crystal & symmetry & case & theory & result \\
\hline
In$_3$PAs$_2$ & I$\bar{4}$m2, #119 & - & DFT (PBE) & volume per atom 28.5 A^3/atom \\
Al$_2$Sc$_2$YN$_5$ & I4mm, #107 & - & PET-MAD-S 1.6 (machine-learned potential) & formation energy from the elements -1.63 eV per atom \\
Al4P3As & I-42m & -0.5% biaxial strain in the (001) plane & DFT (PBEsol) & lowest zone-center optical phonon frequency (negative if imaginary) 118.4 cm-1; one-third of the trace of the high-frequency dielectric tensor 8.610; isotropically averaged refractive index n(λ → ∞) 2.934 \\
GeGaSbS$_4$ & I$\bar{4}$m2, #119 & - & DFT (PBE) & density of states within about 0.2 eV of the Fermi energy 0.129 states/eV per atom \\